At the HSE06 at r²SCAN's lattice level, a defect pair of P at the C position and vanadium at the Si position in 4H-SiC (4H structure, net charge +2, C3v-symmetric geometry) shows an interatomic distance d_P–Si from the defect P, averaged over 3 adjacent Si atoms of 2.180 Å.